amorphous InGaZnO4 quenched at 3 K/ps, In atom (neighbours O at 2.05, 2.06, 2.13, 2.18 and 2.30 Å; nearest metal Zn at 3.12 Å; 4.36 Å from the defect) at interstitial H (charge 0; as H on metal; nearest metals Zn at 1.8 Å, Zn at 1.9 Å, Ga at 2.5 Å, Zn at 2.8 Å and Ga at 3.2 Å) by HSE06 on r2SCAN geometries (remark: a learned potential made the glass; the structure isn't a minimum in HSE06; this method's Ga and In couplings were 30 to 70% too small in two measured radicals; the isotropic part lacks core polarization; this form is never the stable one in HSE06) → ¹¹⁵In isotropic hyperfine coupling constant -70.1 MHz, ¹¹⁵In A-tensor principal value (smallest by absolute value) -64.4 MHz, principal ¹¹⁵In hyperfine coupling constant of intermediate magnitude -72.5 MHz, strongest principal hyperfine coupling to the indium-115 nucleus -73.3 MHz
reaction Al(C2H5)3* + Ti(N(CH3)2)2Cl2* → Al(C2H5)3Cl* + Ti(N(CH3)2)2Cl* on Al-terminated γ-TiAl(110) by r2SCAN+rVV10//rev-vdW-DF2 (remark: the same calculation in rev-vdW-DF2 missed its lab check; close to its periodic image, so may depend on the cell's size; the slab's lower magnetic state isn't used; further bonds break past the saddle) → reaction barrier referenced to the separately adsorbed reactants 1.07 eV
O vacancy near the interface of an amorphous HfO2 layer on a WS2 monolayer, 5.2 Å into the amorphous HfO2 from interface 1, at a site bonded to 4 Hf by HISS (remark: one site in one model; shallow levels aren't counted; includes a wider rearrangement of the stack; a lower structure may be missing) → stable charge state across the band gap of monolayer WS2 2 e
F on O's site in amorphous In-Ga oxide (In:Ga = 1:2), at an O site originally bonded to Ga at 1.94 Å, Ga at 1.97 Å, In at 2.19 Å, Fermi level at the conduction band minimum, against ½F2 and ½O2 by DD-PBE0 (remark: a learned potential made the glass; not checked against measurements; one site in one model) → energy required to form the defect in charge state +1 -0.85 eV